monoclinic ordered SnGe0.5Si1.5N4 in Pm, No. 6 | PBE | atomic volume: 12.8 Å³/atom
Sr2HfSnO6 in C2/m | HSE06 | theoretical largest gap near E_F: 5.888 eV | theoretical E_LUMO − E_HOMO: 5.888 eV